| compound | space group | system | functional | remark | result |
|---|---|---|---|---|---|
| wet chemical oxidation of the Si-Ge bond in SiGe (cluster model Si(GeH3)(OH)2-GeH3) by HO2⁻ in water | - | no further explicit waters, etchant at 1 mol/L, multistep oxidation | PBE0-D3(BJ)/SMD//B3LYP-D4 | this method missed its lab check; with so few waters the separated reactants lie too high, so the etchant seems too reactive | Gibbs energy of the reactant complex relative to the separated reactants (25 °C) -34.4 kJ/mol; Gibbs energy of the first transition state relative to the separated reactants (Si-O forms and H transfer, 25 °C) 4.8 kJ/mol; Gibbs energy of the intermediate relative to the separated reactants (adduct, 25 °C) -40.1 kJ/mol; Gibbs energy of the second transition state relative to the separated reactants (Ge-O forms, Si-Ge breaks, O-O breaks and H transfer, 25 °C) -27.4 kJ/mol; Gibbs energy of the product complex relative to the separated reactants (25 °C) -482.0 kJ/mol |
| rupture of the Si–N linkage of SiF3-N(SiH3)2, a molecular model of silicon nitride, by HF together with H3PO4 in aqueous medium | - | 3 further explicit waters, etchant at 1 mol/L, its parts already together, associative path | B3LYP-D4/C-PCM | this method missed its lab check; another of the molecules may react from a side branch more easily; ωB97M-V's Si-N barriers are far below those from measured etch rates | Gibbs energy rise at 25 °C (between the two points that set ωB97M-V's barrier) 37.1 kJ/mol |
| 0.5 ML O(3-fold hollow)/W(110)-(2×1) | - | C atom (in C3H9Si; bonded to 3 H and Si; one of 3 alike) of the adsorbed product of the step SiMe3(NMe2) → SiMe3* + NMe2*, coverage 0.88 per nm² | PBEsol ΔSCF on r2SCAN+rVV10 geometries | its lab check passed, but had no case like this; the product may have lower forms; the hole is probably overscreened in this small cell | core-level C 1s binding energy (from the Fermi level, calibrated to one measured line) 284.42 eV |
| GaP (gallium(III) phosphide) | - | Ni_Ga center, net spin 2 μB at charge -1 and 1 μB at charge -2 | HSE06 | such values missed their lab check | emission width at 0 K (electron capture at charge -1) 0.14 eV; emission width at 0 K (hole capture at charge -2) 0.15 eV |
| gaseous Sc(NMe2)3 | - | name: tris(dimethylamido)scandium | ωB97X-D3(BJ) | - | Sc-N distance (center to ligand) 2.002 Å; N-Sc-N angle 120 degrees |
| Ir atom inserted into amorphous MgSiO3 | - | Fermi level at mid-gap | r2SCAN | not checked against measurements; a learned potential made the glass | most stable charge state 0.00 e |
| Si (elemental silicon) | - | (Sb_Si–Te_Si) defect complex, net spin 0 μB at charge +1 and 1 μB at charge 0 | DD-r2SCAN | it has rearranged away from the named sites; depends on the cell's size; such values missed their lab check | vertical emission energy if radiative (electron capture at charge +1) 0.12 eV; vertical photoionization energy (electron release from charge 0) 0.19 eV; vertical emission energy if radiative (hole capture at charge 0) 0.96 eV; vertical photoionization energy (hole release from charge +1) 1.03 eV |
| cleavage of the Si–O bond by H3PO4 in water for the Si(OSiH3)(OH)2-OSiH3 cluster model of SiO2 | - | 1 further explicit water, etchant at 1 mol/L, associative path | r2SCAN-D4/SMD//B3LYP-D4 | this method missed its lab check; the change with temperature is unreliable | log10 of the Eyring rate per bond in s⁻¹ (80 °C, 1 mol/L of etchant) 0.5; log10 of the Eyring rate per bond in s⁻¹ (160 °C, 1 mol/L of etchant) 0.7 |
| monoclinic gallia | - | Au_Ga center, on the Ga site with 6 O neighbours at a mean 2.00 Å, net spin 0 μB at charge 0 and 1 μB at charge -1 | r2SCAN | this method missed its lab check | transition level above valence band (0/-1) 2.42 eV; transition level below conduction band (0/-1) 0.60 eV |
| hydrogenated amorphous silicon carbonitride (SiCN:H) with 21% H (modelled as Si46N32C26H28) | - | reaction Si-H + HCl → Si-Cl + H2 of one molecule with one Si-H bond, at one 1.5 Å bond picked as typical, with the attacked Si bonded to H at 1.50, C at 1.82, C at 1.84 and C at 1.88 Å, and the leaving H to 1 Si | transition-state theory on r2SCAN+rVV10 | not checked against measurements; the glass is a bond-switching model; other bonds change too; this glass's gap and easiest reactions may be those of defects; no tunnelling or back reaction | log10 of the rate constant in s⁻¹ (once the molecule is beside the bond, 400 °C) 9.4; log10 of the rate per bond in s⁻¹ (in equilibrium with the gas at 1 bar, 400 °C) -3.8; log10 of the rate constant in s⁻¹ (once the molecule is beside the bond, 900 °C) 11.1; log10 of the rate per bond in s⁻¹ (in equilibrium with the gas at 1 bar, 900 °C) 0.4 |
| ordered Hf0.5Zr0.5O2 | Pc, #7 | (Al_Hf–N_O) defect complex, polar orthorhombic phase, Hf and Zr in alternate (001) planes, charge +1, spin 1/2, on the O site with 2 Hf and 1 Zr at a mean 2.11 Å, about C1 symmetry, nucleus: O with 1 Al at 1.92 Å and 2 Zr at 2.05 to 2.14 Å, 2.66 Å from the atom with the most spin | DD-PBE0 on HSE06 geometries | - | isotropic ¹⁷O hyperfine coupling a -5.41 MHz; axial ¹⁷O hyperfine coupling b (A∥ = a + 2b) -3.31 MHz; quadrupole coupling eQVzz/h of ¹⁷O 1.69 MHz; net spin on the atom (in its Voronoi cell) 0.019 electrons |
| Ga-Zn-O in the amorphous phase (Ga:Zn at. ratio 5:1) | - | Ga atom (bonded to 4 O at 1.81 to 1.86 Å), defect-free, quenched sample 3 | r2SCAN | such values missed their lab check; a learned potential made the glass | quadrupole coupling C_Q of ⁷¹Ga 12.9 MHz; field-gradient asymmetry η 0.22 |
| zero-bias junction of w-Al0.67Sc0.33N(0001) with Ti-terminated TiN(111) on both sides | - | 8 cation planes thick, ordered alloy with zigzag chains of the rarer cation, rock-salt TiN strained to fit the film, abrupt single-domain model, with Hf in place of all the outermost cations at its top interface, polarized away from the top interface, planes counted from the interface that the polarization points away from | r2SCAN+rVV10 | not checked against measurements; the electrode is strained by up to 5.6% | density of states at the Fermi level in cation plane 1 0.36 per eV per cation; density of states at the Fermi level in cation plane 2 0.064 per eV per cation; density of states at the Fermi level in cation plane 3 0.0043 per eV per cation; density of states at the Fermi level in cation plane 4 0.00093 per eV per cation; density of states at the Fermi level in cation plane 5 0.00026 per eV per cation; density of states at the Fermi level in cation plane 6 0.00096 per eV per cation |
| single antimony adatom at an A-type step, with its square microfacet, on Au(111) | - | - | RPBE | the same calculation in r2SCAN+rVV10 missed its lab check on barriers | hopping barrier on the upper terrace 0.123 eV; hopping barrier along the step's foot 0.544 eV; barrier for descending the step by a hop, from its upper edge 0.452 eV; Ehrlich-Schwoebel barrier by a hop (descent saddle less terrace saddle) 0.107 eV; barrier for descending the step by exchange, from its upper edge 0.113 eV; Ehrlich-Schwoebel barrier by exchange (descent saddle less terrace saddle) -0.233 eV |
| a bilayer of H-WSTe (S-W-Te from the bottom) in AbA CbC stacking | - | sites lettered from the bottom, anions in capitals | HSE06 on r2SCAN+rVV10 geometries | not checked against measurements | valence band maximum relative to the vacuum above (at Γ) -3.267 eV; share of the valence band maximum on layer 1 from the bottom 98 %; share of the valence band maximum on layer 2 from the bottom 2 %; conduction band minimum relative to the vacuum above (at K) -2.913 eV; share of the conduction band minimum on layer 1 from the bottom 0.00 %; share of the conduction band minimum on layer 2 from the bottom 100 % |
| reaction Ir(EtCp)(chd)* + O* → Ir(EtCp)* + cyclo[CH(O)CHCH2CH2CHCH]* on Ir(111) precovered with 7.4 O per nm² | - | 1.61 nm² cell, chd: 1,3-cyclohexadiene | optB88-vdW//rev-vdW-DF2 | the same calculation in rev-vdW-DF2 missed its lab check on clean surfaces' barriers; includes a transfer of charge that depends on the cell, and is probably overstated; an adsorbed state may be short-lived; DFT didn't follow the whole path | activation barrier from the separately adsorbed reactants 1.32 eV |